Computed values

| Compound | Space group | Method | Result |
|---|---|---|---|
| Mn2FeZn | Pmm2 | r2SCAN | NN Fe–Zn separation 2.55 Å; shortest Mn–Mn bond length 2.59 Å |
| platinum vanadium germanide (Pt2VGe) | Pmma | r2SCAN | NN Pt–Ge separation 2.51 Å; NN V–Ge separation 2.63 Å |
| intermetallic BaAuGa | P-6m2 | r2SCAN | DOS(EF) 0.43 per eV per atom |
| Nb3Pd | Cmmm | r2SCAN | enthalpy of formation -0.17 eV per atom |
| yttrium copper sulfide (Y8Cu2S) | C2/m | r2SCAN | compression modulus 51 GPa |
| calcium yttrium sulfide (CaY2S4) | Pnma | r2SCAN | density-of-states mass of conduction electrons 0.61 m0; effective DOS Nc (T = 300 K) 1.2e+19 per cm³; splitting between the lowest and second-lowest conduction bands 0.17 eV; hole effective mass mp* 0.84 m0; mdh* 1.4 m0; effective density of states at the valence band edge at 300 K 4e+19 per cm³ |
| calcium ruthenium nitride (Ca4RuN4) | P-1 | r2SCAN | stiffness coefficient c24 -7.8 GPa; stiffness coefficient c25 -1.7 GPa; stiffness coefficient c26 -1.6 GPa; stiffness coefficient c34 6.6 GPa; stiffness coefficient c35 0.1 GPa; stiffness coefficient c36 -10.3 GPa |
| intermetallic Y3MgRh2 | P4/mmm | r2SCAN | Drude plasma energy ħΩ_p 4.35 eV; Fermi-surface rms average of vF 5.39 ×10⁵ m/s; ρ0 × λ 15.0 ×10⁻¹⁶ Ω m²; minimum plasma frequency 3.62 eV; maximum plasma frequency 4.67 eV; product of resistivity and electron mean free path along the most favourable axis 13.9 ×10⁻¹⁶ Ω m² |
| intermetallic CrCoIr2 | Cmcm | r2SCAN | shear modulus 126 GPa; Young's modulus of elasticity 321 GPa; negative ratio of transverse to axial strain 0.27; crystal density 15.7 g/cm3; hydrostatic bulk modulus 233 GPa; universal anisotropy factor AU 0.33 |
| Ti2ZnGa3 | Cmmm | r2SCAN | average Bader charge of Ti 1.11 e; average Bader charge of Zn -0.31 e; average Bader charge of Ga -0.64 e |
| cesium magnesium iron iodide (CsMgFe2I8) | P1 | r2SCAN+U+rVV10 | total magnetic moment per atom 0.00 μB/atom |
| intermetallic BaPd2Ga | P6_3/mmc | r2SCAN | per-atom electron population of the occupied Ba(5p) states 6.0; barium 5p band centre (filled states only, Fermi level at zero) -13.88 eV; per-atom electron population of the occupied Pd(4d) states 9.4; palladium 4d band centre (filled states only, Fermi level at zero) -3.06 eV; per-atom electron population of the occupied Ga(4s) states 1.4; gallium 4s band centre (filled states only, Fermi level at zero) -6.60 eV |